Calculated properties

With rev-vdW-DF2 on r2SCAN+rVV10 geometries, we obtain for one He atom in hydrogen-free a-SiOC containing 9 at.% carbon (Si42C10O64 cell) (remark: not checked against measurements; the glass is a bond-switching model) a solution energy at the lowest site (from the free gas, negative if bound, median over 5 cells) of -0.05 eV.

With PBE0-D3(BJ) on r2SCAN+rVV10 geometries, we obtain for one Ne atom in hydrogenated amorphous silicon nitride (SiN:H) with 20% H (modelled as Si44N62H26) (remark: not checked against measurements; the glass is a bond-switching model) a solution energy at the lowest site (from the free gas, negative if bound, median over 5 cells) of 0.03 eV.

With PBE0-D3(BJ) on r2SCAN+rVV10 geometries, we obtain for one HCl molecule in densified non-crystalline SiO2 (remark: not checked against measurements; the glass is a bond-switching model; for the intact gas, which may also react with the glass) a solution energy at the lowest site (from the free gas, negative if bound, median over 5 cells) of -0.03 eV.

With PBE0-D3(BJ) on r2SCAN+rVV10 geometries, we obtain for one NH3 molecule in hydrogenated amorphous SiCN with 21 atomic percent hydrogen (simulated as Si46N32C26H28) (remark: not checked against measurements; the glass is a bond-switching model; for the intact gas, which may also react with the glass; in some cells counted from a lower form of the glass) a solution energy at the lowest site (from the free gas, negative if bound, median over 5 cells) of -0.94 eV.

With rev-vdW-DF2 on r2SCAN+rVV10 geometries, we obtain for one HF molecule in organosilicate glass (SiCOH) with two methyl groups to three Si (modelled as Si27C18O45H54) (remark: not checked against measurements; the glass is a bond-switching model) a solution energy at the lowest site (from the free gas, negative if bound, median over 5 cells) of -0.52 eV.

With r2SCAN+rVV10, we obtain for one CO2 molecule in hydrogenated amorphous SiCN with 39 atomic percent hydrogen (simulated as Si36N22C28H54) (remark: not checked against measurements; the glass is a bond-switching model; for the intact gas, which may also react with the glass) a solution energy at the lowest site (from the free gas, negative if bound, median over 5 cells) of -0.43 eV and a solution energy at the lowest site with zero-point energy (from the free gas, negative if bound, median over 5 cells) of -0.42 eV.

With PBE0-D3(BJ) on r2SCAN+rVV10 geometries, we obtain for one NO molecule in hydrogenated amorphous silicon carbide (SiC:H) with 42% H (modelled as Si40C44H60) (remark: not checked against measurements; the glass is a bond-switching model; the search can miss sites where the gas takes an electron or reacts) a solution energy at the lowest site (from the free gas, negative if bound, median over 5 cells) of -0.10 eV.

With PBE0-D3(BJ) on r2SCAN+rVV10 geometries, we obtain for one Xe atom in SiOCN glass (H atomic fraction 11%, model stoichiometry Si40O40N18C10H14) (remark: not checked against measurements; the glass is a bond-switching model) a solution energy at the lowest site (from the free gas, negative if bound, median over 5 cells) of -0.45 eV.

With rev-vdW-DF2 on r2SCAN+rVV10 geometries, we obtain for one HCl molecule in Si32C16O48H32 model of organosilicate glass (SiCOH) in which one bridge in four is CH2 (remark: not checked against measurements; the glass is a bond-switching model) a solution energy at the lowest site (from the free gas, negative if bound, median over 5 cells) of -0.50 eV.

With PBE0-D3(BJ) on r2SCAN+rVV10 geometries, we obtain for one Ne atom in amorphous Nb2O5 (remark: not checked against measurements; a learned potential made the glass) a solution energy at the lowest site (from the free gas, negative if bound, median over 5 cells) of -0.03 eV.

With r2SCAN+rVV10, we obtain for one H2O molecule in Si52N56H16 supercell representing Si-rich amorphous SiN:H with 13 at% H (remark: not checked against measurements; the glass is a bond-switching model; for the intact gas, which may also react with the glass) a solution energy at the lowest site (from the free gas, negative if bound, median over 5 cells) of -0.62 eV and a solution energy at the lowest site with zero-point energy (from the free gas, negative if bound, median over 5 cells) of -0.50 eV.

Calculations on one Xe atom in amorphous sp²-bonded BN with PBE0-D3(BJ) on r2SCAN+rVV10 geometries (remark: not checked against measurements; the glass is a bond-switching model) yield a solution energy at the lowest site (from the free gas, negative if bound, median over 5 cells) of -0.14 eV.